First-principles data

wurtzite Al0.75Sc0.25N with Gd on 8.33% of the cation sites, stress-free, one quasi-random Al32Sc12Gd4N48 cell / r²SCAN+rVV10 / N effective coordination number 3.7 / d_mean(N), bond length 1.951 Å
NaCl-type Al0.67Sc0.33N with titanium substituting for 2.08% of the cations and carbon for 2.08% of the anions, fully relaxed Al31Sc16TiCN47 supercell, one special quasi-random structure / r²SCAN+rVV10 / N effective coordination number 5.8 / d_mean(N), bond length 2.099 Å / C effective coordination number 5.8 / d_mean(C), bond length 2.081 Å